First-principles data

r²SCAN+D3(BJ) gives the yttrium scandium aluminum nitride Y3Sc4AlN8 [Pmmm] a mean atomic volume of 12.2 Å^3/atom.

PBE gives the lead gallium oxide PbGa2O4 [Cc] (+1.5% (001) biaxial strain) (remark: doubtful) a harmonic average of the effective mass of holes over crystal directions of 1.579 m_e.

PET-MAD-S 1.6 (machine-learned potential) gives Al2Cu intermetallic [P-3m1] (+0.5% uniaxial strain parallel to [1-100]) a lowest optical phonon frequency at Γ (imaginary shown as negative) of 156.5 1/cm.

r2SCAN predicts that the niobium ruthenium aluminum carbide Nb4RuAlC2 [P-3m1] has a calculated band-gap energy of 0.00 eV.